* tetragonal iron disilicide, Si-site Sb, 1 in 36: HSEsol density of electronic states g(E) within roughly 0.4 eV on either side of the Fermi level 0.279 states/eV per atom
* Mo$_2$W$_3$Nb (Imma), (010)-oriented surface, 9.5 Å film: DFT-PBEsol density of electronic states g(E) within roughly 0.2 eV on either side of the Fermi level 0.879 states/eV per atom